Simulation summary

the study of doping limits (r2SCAN+rVV10, against HSE06's band edges) predicts that CsYZnTe3 (Cmcm) has a lowest Fermi level attainable by p-type doping, referenced to the VBM of -0.48 eV and an E_CBM − E_pin for n-type doping of 0.38 eV.
the study of doping limits (r2SCAN, against HSE06's band edges) predicts that hexagonal Al1 Ba3 N3 (P6₃/m) has a lowest Fermi level attainable by p-type doping, referenced to the VBM of 0.34 eV and an E_CBM − E_pin for n-type doping of -1.13 eV.